[DFT-r2SCAN] (0 0 1) TiZrC surface [#12], 10.8-Å-thick slab: average nearest-neighbor distance ⟨d_NN⟩ = 2.172 Å, film thickness t from the outermost nuclear positions = 9.179 Å, smallest interatomic separation = 2.129 Å